First-principles data

| Crystal | Symmetry | Theory | Remark | Top optical phonon [cm⁻¹] |
|---|---|---|---|---|
| Ag4SeF2 | P2/m | SevenNet-l3i5 (machine-learned potential) | without LO-TO splitting | 270 |